Computed values

| formula | system | theory | remark | vertical charge transition level above the Al0.25Ga0.75N VBM (charge 0 → +1) [eV] | energy gained by relaxing the defect in charge state +1 from the geometry of charge state 0 [eV] | mass-weighted structural difference between the equilibrium geometries in charge states +1 and 0 [amu^½ Å] |
|---|---|---|---|---|---|---|
| N_O near the SiO2/Al0.25Ga0.75N polar-face interfaces | 2.1 Å deep in amorphous SiO2, from the N-face Al0.25Ga0.75N(000-1) interface (no. 2), at a site with bonds to 1 Ga and 1 Si | HSE06 | one site in one model; this method missed its lab check; includes rebonding | 0.02 | 1.62 | 6.0 |